Calculated properties

| compound | space group | theory | Hill-averaged Poisson ratio | longitudinal wave speed c_L in a polycrystal [km s⁻¹] | aggregate shear-wave velocity V_S [km s⁻¹] | Debye temperature from elastic constants [K] |
|---|---|---|---|---|---|---|
| Pt2CuGe | Cmmm | PBEsol | 0.412 | 4.080 | 1.578 | 220.4 |
| cubic ZnCdCs2F6 | Fm-3m | CAM-B3LYP | 0.301 | 4.482 | 2.390 | 312.0 |
| orthorhombic AgAl5Ti2 | Amm2 | PBEsol | 0.267 | 6.631 | 3.738 | 495.1 |
| cubic SnIr7 | Fm-3m | PBEsol | 0.270 | 5.287 | 2.967 | 402.0 |
| cubic magnesium peroxide | - | PBEsol | 0.238 | 8.725 | 5.113 | 797.5 |
| hexagonal ZnNiBa2As2 | P-6m2 | PBEsol | 0.254 | 3.967 | 2.278 | 259.4 |
| cubic MgCaGe | F-43m | PBEsol+D3 | 0.220 | 5.353 | 3.208 | 363.0 |
| cubic RhIrTiMg | F-43m | LDA | 0.290 | 5.665 | 3.080 | 424.1 |